Calculated properties

ordered Hf₀.₅Ti₀.₅O₂ [No. 4] (+2% [001] uniaxial strain) was studied in GGA-PBEsol, where its volume equals 10.6 Å³/atom.
the lead tin iodide PbSnI₄ [No. 166] ((0001) biaxial strain, ε = +1.5%) was studied in optB88-vdW, where its volume equals 44.4 Å³/atom.
Within MACE-MPA-0 (machine-learned potential), Ni₂PdSn intermetallic [No. 225] is found to have a volume of 14.1 Å³/atom.
Within GGA-PBEsol, the lead titanium tin oxide Pb₂TiSnO₆ [No. 99] is found to have a volume of 13.0 Å³/atom.